DFT (r2SCAN) gives Fe1 Ga1 (R-3m) a magnetic moment of 1.18 μB per atom. r2SCAN+U predicts that Co2 O5 Sr2 (C2) has a magnetic moment of 0.00 μB per atom. r2SCAN+U gives Cr2 Ni1 O6 (P-1) a magnetic moment of 0.00 μB per atom. DFT (r2SCAN) predicts that Co1 Fe6 Ge1 (R-3m) has a magnetic moment of 2.21 μB per atom.